Calculated properties

Q: What does RPBE//rev-vdW-DF2 give for the reaction NH3* → NH2* + H* on Mo(110) precovered with 4.5 N(CH3)2 per nm² (1.12 nm² cell) (remark: the barrier may be too high, as the path starts above the reactants' lowest state; the layer rearranges into a higher form than its reference, and a lower one may exist; any barrier to entering the layer is left out)?
A: The energy of the transition state relative to the gas-phase reactant is 1.11 eV.

Q: What does rev-vdW-DF2 give for the loss of one H atom from adsorbed NH3 to the Ru(0001) surface, leaving NH2* and H*, at a CH2CHCHCH2 precoverage of 2.0 per nm² (lateral cell area: 1.02 nm²) (remark: this method missed its lab check on clean surfaces' barriers; any barrier to entering the layer is left out)?
A: The energy of the transition state relative to the gas-phase reactant is 0.28 eV.